Computed values

MS-B86bl gives BaAu2 in P6/mmm, #191 (in the BaCu2 lattice) a near-Fermi-level density of states (DOS, window half-width ≈ 0.2 eV) of 0.453 states/eV per atom and a Fermi-surface average of vF of 5.822 10⁵ m/s.
HSE06 gives W3Ge in Pm-3n (on the lattice of Cr3Ge) a near-Fermi-level density of states (DOS, window half-width ≈ 0.2 eV) of 0.240 states/eV per atom.
LDA gives WMoRhRu in Pmmm, #47 a near-Fermi-level density of states (DOS, window half-width ≈ 0.2 eV) of 0.771 states/eV per atom and a Fermi-surface average of vF of 5.878 10⁵ m/s.
PBEsol predicts that Au5SiSb in P4/mmm, #123 has a near-Fermi-level density of states (DOS, window half-width ≈ 0.2 eV) of 0.252 states/eV per atom, a VRH shear modulus G of 28.46 GPa, a Hill-averaged Young's modulus of 79.78 GPa, an elastic constant C11 of 169.2 GPa, an elastic constant C12 of 111.0 GPa and an elastic constant C13 of 120.0 GPa.